| Crystal | Symmetry | Functional | Enthalpy of mixing ΔH_mix from the I41md end members NbP and NbAs [meV atom⁻¹] |
|---|---|---|---|
| Nb2AsP | Pc | SevenNet-l3i5 (machine-learned potential) | -0.461 |
| Nb4As3P | C2 | DFT-PBE | 10.84 |